Calculated properties

MnBaAs (P4/nmm, no. 129) was studied in r2SCAN+D3(BJ) (remark: doubtful: it relaxed to a cell whose proportions differ from the given one's by over 8%), where its density of electronic states g(E) within roughly 0.2 eV on either side of the Fermi level equals 0.276 states/eV per atom, its spin polarization P close to the Fermi level equals -62.81 % and its largest atomic spin magnetic moment equals 4.186 μ_B.